Simulation summary

Within PBEsol, MgLaCu (space group P-62m) is found to have an average volume per atom of 23 Å3/atom.
tetragonal Hf2TaNi (space group P4/mmm) was studied in r²SCAN, where its average volume per atom equals 18 Å3/atom.